Simulation summary

Compound & Symmetry & Method & λ at the reflectance dip [nm] & R_min at the reflectivity dip [%] \\
\hline
tetragonal SrPdCuGa2 & No. 119 & r2SCAN & 680 & 66 \\